DFT results

Q: What does HSE06 give for the point defect Vac(Hf) in monoclinic hafnium oxide in P2_1/c, monoclinic (charge -1, spin 1/2, about C1 symmetry, nucleus: O with 3 Hf at 2.06 to 2.09 Å, 2.89 Å from the atom with the most spin) (remark: the state is in doubt)?
A: The site-projected net spin of p character (PAW sphere) is 0.011 electrons.

Q: What does HSE06 give for Ge(Si)–Ge(Si) in low quartz (silica) (charge -1, spin 1/2, about C1 symmetry, nucleus: O with 1 Si at 1.59 Å and 1 Ge at 1.79 Å, 1.79 Å from the atom with the most spin) (remark: this charge is never the stable one)?
A: The site-projected net spin of p character (PAW sphere) is 0.017 electrons.

Q: What does HSE06 give for O(i)–O(i) in sapphire (alumina) (charge +2, spin 1, about C1 symmetry, nucleus: O with 1 O at 1.31 Å and 1 Al at 1.80 Å, part of the defect, 2.67 Å from the atom with the most spin)?
A: The site-projected net spin of p character (PAW sphere) is 0.290 electrons.